Ag2GaInSe2Te2 [No. 5] by DFT-HSE06 → calculated bandgap energy 1.12 eV